Relaxed structures from a DFT study of the ligand transfer F* + BCl3 → Cl* + BFCl2, which hands Cl to a top Hf atom (originally bonded to 6 F; already with 2 Cl in place of as many F) on HfF4(100)

They can include metastable forms and reference structures, such as a clean host or a free molecule. Learned potentials proposed many of the starting structures, and made any amorphous part.

A slab (BCl5F126Hf32), relaxed in r2SCAN+rVV10 with the first 54 atoms held:
164
Lattice="12.5099 0 0 -3.1301 12.1119 0 0 0 30" pbc="T T F"
F 6.862 3.337 6
F -0.847 4.198 6.009
F -0.958 9.393 6
F 3.844 10.254 6.009
F 12.185 1.041 6.611
F 3.534 3.062 6.595
F 4.365 7.097 6.611
F 8.224 9.118 6.595
F 9.27 5.714 6.898
F 1.45 11.769 6.898
F 7.005 0.626 7.086
F -0.815 6.682 7.086
F 9.272 3.13 7.294
F 1.452 9.186 7.294
Hf 7.364 2.529 7.61
Hf 10.753 4.718 7.566
Hf -0.456 8.585 7.61
Hf 2.933 10.774 7.566
F 1.586 2.205 8.095
F 6.276 8.261 8.095
F 4.196 5.037 8.199
F 8.885 11.093 8.199
F 5.468 2.561 8.308
F 10.158 8.617 8.308
F 11.482 2.902 8.389
F 3.661 8.958 8.389
Hf -0.117 1.059 8.47
Hf 3.429 3.119 8.461
Hf 4.573 7.115 8.47
Hf 8.118 9.175 8.461
F 7.421 4.031 8.985
F -0.319 5.206 9.028
F -0.399 10.087 8.985
F 4.371 11.262 9.028
F 1.973 4.347 9.243
F 6.662 10.404 9.243
F 10.512 0.708 9.254
F 3.602 1.217 9.28
F 8.157 1.512 9.276
F 6.129 6.044 9.302
F 2.691 6.764 9.254
F 8.292 7.274 9.28
F 0.337 7.568 9.277
F -1.691 12.1 9.302
F 9.638 5.04 9.384
F 1.818 11.096 9.384
F 0.243 1.979 10.409
F 4.248 3.604 10.396
Hf 7.881 5.522 10.368
Hf 1.084 5.927 10.354
F 4.932 8.034 10.409
F 8.938 9.661 10.396
Hf 0.06 11.578 10.368
Hf 5.774 11.983 10.354
F 7.155 0.316 11.413
F 8.655 3.908 11.45
F 6.284 4.604 11.424
F 2.784 5.399 11.408
F -0.668 6.342 11.413
F -1.534 10.655 11.409
F 7.474 11.462 11.413
F 4.668 0.398 11.497
F 2.289 0.92 11.523
F 9.425 1.513 11.518
F 0.62 4.198 11.453
F 9.341 6.451 11.518
F 6.976 6.983 11.512
F 1.631 7.564 11.516
F 0.839 9.98 11.479
F 5.3 10.263 11.453
Hf 0.912 2.264 12.338
Hf 4.38 4.428 12.313
Hf 5.609 8.331 12.331
Hf 9.082 10.485 12.309
F 0.007 0.39 12.354
F 2.78 3.079 12.375
F 4.692 6.448 12.35
F 7.476 9.146 12.355
F 5.164 2.571 12.749
F 11.414 2.575 12.701
F 3.609 8.629 12.7
F 9.849 8.632 12.736
F -0.265 8.12 13.031
Hf 5.962 0.705 13.111
F 7.548 2.073 13.124
Hf 9.419 2.882 13.119
F 10.328 4.76 13.057
Hf 10.649 6.78 13.117
Hf 1.62 8.916 13.131
F 2.509 10.808 13.073
F 0.862 3.607 13.927
F 5.656 4.775 13.947
F 5.611 9.667 13.937
F -2.091 10.812 13.928
F 4.488 11.829 13.922
F 4.002 0.492 13.968
F 9.752 0.994 14.008
F 8.056 4.232 13.983
F 3.142 4.919 13.957
F -0.249 5.778 13.966
F 1.876 7.039 14.045
F 6.322 7.273 14.016
F 7.892 10.973 13.964
F 1.604 1.214 14.055
F 8.754 6.594 14.063
F 0.287 10.171 14.092
F 6.059 1.402 15.046
F 10.125 3.236 15.039
F -1.664 7.597 15.02
F 2.471 9.245 15.021
Hf 1.404 5.242 15.072
Hf 7.124 5.697 15.105
Hf 6.149 11.337 15.065
Hf -0.645 11.729 15.11
F 2.318 3.607 15.984
F 8.324 0.802 16.124
F 7.07 9.771 16.058
F 6.68 3.899 16.158
F -0.175 4.372 16.18
F 8.809 5.206 16.247
F 5.368 6.089 16.183
F 0.505 6.769 16.189
F 4.581 10.491 16.159
F 1.168 11.268 16.169
F -2.42 12.031 16.204
F -1.027 10.005 16.279
F 10.61 0.067 16.413
F 2.843 1.115 16.448
F 2.784 5.999 16.425
F 7.5 7.28 16.408
Hf 6.875 2.001 16.973
Hf 10.414 4.131 16.978
Hf -0.884 8.059 16.979
Hf 2.704 10.153 16.953
F 11.325 2.277 17.137
F 4.854 2.361 17.081
F 3.803 8.309 17.138
F 9.629 8.505 17.097
F 1.041 8.922 17.141
F 10.832 6.144 17.204
F 8.74 2.926 17.286
F 6.256 0.047 17.365
Hf 12.03 0.503 17.83
Hf 2.923 2.76 17.808
Hf 4.14 6.461 17.885
Hf 7.659 8.75 17.874
F 1.077 1.77 18.058
F 4.202 4.458 18.099
F 8.57 10.618 18.059
F 6.061 9.623 18.446
F 1.778 4.124 18.512
F 6.805 2.195 18.838
F 10.521 4.133 18.847
F 2.698 10.053 18.824
Cl 6.283 6.672 18.995
Cl -0.768 8.057 19.296
F 11.093 0.784 19.431
F 3.404 1.785 19.385
F 8.515 8.409 19.521
Cl -1.647 11.43 19.526
Cl 2.806 6.849 19.714
B 1.934 0.512 20.807
F 1.188 1.572 20.911
Cl 3.13 0.056 21.952

A slab (Cl3F125Hf32), relaxed in r2SCAN+rVV10 with the first 54 atoms held:
160
Lattice="12.5099 0 0 -3.1301 12.1119 0 0 0 30" pbc="T T F"
F 6.862 3.337 6
F -0.847 4.198 6.009
F -0.958 9.393 6
F 3.844 10.254 6.009
F 12.185 1.041 6.611
F 3.534 3.062 6.595
F 4.365 7.097 6.611
F 8.224 9.118 6.595
F 9.27 5.714 6.898
F 1.45 11.769 6.898
F 7.005 0.626 7.086
F -0.815 6.682 7.086
F 9.272 3.13 7.294
F 1.452 9.186 7.294
Hf 7.364 2.529 7.61
Hf 10.753 4.718 7.566
Hf -0.456 8.585 7.61
Hf 2.933 10.774 7.566
F 1.586 2.205 8.095
F 6.276 8.261 8.095
F 4.196 5.037 8.199
F 8.885 11.093 8.199
F 5.468 2.561 8.308
F 10.158 8.617 8.308
F 11.482 2.902 8.389
F 3.661 8.958 8.389
Hf -0.117 1.059 8.47
Hf 3.429 3.119 8.461
Hf 4.573 7.115 8.47
Hf 8.118 9.175 8.461
F 7.421 4.031 8.985
F -0.319 5.206 9.028
F -0.399 10.087 8.985
F 4.371 11.262 9.028
F 1.973 4.347 9.243
F 6.662 10.404 9.243
F 10.512 0.708 9.254
F 3.602 1.217 9.28
F 8.157 1.512 9.276
F 6.129 6.044 9.302
F 2.691 6.764 9.254
F 8.292 7.274 9.28
F 0.337 7.568 9.277
F -1.691 12.1 9.302
F 9.638 5.04 9.384
F 1.818 11.096 9.384
F 0.243 1.979 10.409
F 4.248 3.604 10.396
Hf 7.881 5.522 10.368
Hf 1.084 5.927 10.354
F 4.932 8.034 10.409
F 8.938 9.661 10.396
Hf 0.06 11.578 10.368
Hf 5.774 11.983 10.354
F 7.156 0.317 11.411
F 6.285 4.602 11.422
F 2.786 5.401 11.408
F -0.677 6.348 11.399
F -1.538 10.653 11.405
F 7.472 11.461 11.411
F 4.668 0.405 11.492
F 2.286 0.916 11.52
F 9.425 1.514 11.523
F 8.66 3.916 11.466
F 0.617 4.203 11.458
F 9.34 6.446 11.522
F 6.975 6.981 11.518
F 1.627 7.566 11.513
F 0.835 9.982 11.478
F 5.302 10.263 11.458
Hf 0.912 2.265 12.334
Hf 4.382 4.427 12.313
Hf 5.608 8.329 12.334
Hf 9.079 10.484 12.305
F 0.002 0.39 12.352
F 2.78 3.078 12.357
F 4.693 6.448 12.356
F 7.473 9.145 12.36
F 11.414 2.581 12.705
F 3.61 8.634 12.69
F 9.844 8.628 12.74
F 5.163 2.574 12.753
F -0.271 8.13 13.028
Hf 5.961 0.706 13.108
F 7.549 2.072 13.127
Hf 9.421 2.88 13.134
F 10.326 4.762 13.092
Hf 10.654 6.777 13.112
Hf 1.621 8.916 13.127
F 2.506 10.811 13.059
F 0.881 3.589 13.939
F 5.672 4.779 13.95
F -0.208 5.782 13.908
F 5.611 9.661 13.949
F -2.088 10.804 13.912
F 4.483 11.819 13.917
F 4 0.484 13.961
F 9.751 0.987 14.007
F 1.615 1.21 14.032
F 8.07 4.222 14.016
F 3.149 4.902 13.953
F 1.887 7.054 14.037
F 6.306 7.275 14.039
F 7.89 10.977 13.964
F 8.737 6.601 14.063
F 0.291 10.167 14.099
F 6.048 1.402 15.04
F -1.656 7.547 15.023
F 2.49 9.268 15.011
F 10.143 3.208 15.063
Hf 1.41 5.243 15.065
Hf 7.128 5.702 15.12
Hf 6.141 11.335 15.061
Hf -0.655 11.728 15.092
F 8.303 0.804 16.101
F 2.297 3.668 16.073
F -0.212 4.419 16.123
F 7.108 9.793 16.065
F -2.455 12.082 16.134
F 6.718 3.908 16.176
F 5.37 6.038 16.229
F 0.497 6.765 16.192
F 4.593 10.495 16.179
F 1.141 11.283 16.18
F 8.848 5.233 16.253
F 2.806 6.082 16.332
F -1.059 10.014 16.259
F 10.573 0.089 16.434
F 2.817 1.145 16.418
F 7.459 7.27 16.461
Hf 2.695 10.166 16.946
Hf 6.871 2.007 16.974
Hf 10.433 4.139 16.99
Hf -0.888 8.072 16.979
F 9.609 8.476 17.021
F 4.857 2.4 17.074
F 1.04 8.923 17.095
F 11.52 2.328 17.162
F 3.814 8.337 17.157
F 8.784 2.903 17.266
F 10.862 6.153 17.31
F 6.241 0.057 17.357
Hf 12.014 0.489 17.81
Hf 2.898 2.641 17.886
Hf 4.077 6.462 17.871
Hf 7.703 8.778 17.881
F 3.997 4.465 18.124
F 8.793 10.608 18.096
F 1.281 1.204 18.38
F 1.503 3.768 18.538
F 6.234 9.826 18.492
F 6.846 2.197 18.835
F 2.673 10.059 18.814
F 10.525 4.083 18.856
Cl 6.138 6.841 19.065
Cl -0.837 8.332 19.277
F 11.055 0.723 19.4
F 3.649 1.945 19.459
F 8.555 8.315 19.493
Cl 2.552 6.801 19.561
